Simulation summary

H-terminated AlN(0001) apart from the reaction site, reaction OH* + H* → O* + H2(g) (elimination from an adsorbed fragment; the group's H leaves with the other site's H, and its O atom bonds to that site) at two neighbouring top atoms (Al-OH and Al-H), θ_H = 0.75 ML, cell area 1.00 nm²; r2SCAN+rVV10 (remark: the surface rearranged as it relaxed); length of the new O-Al bond in the product 1.87 Å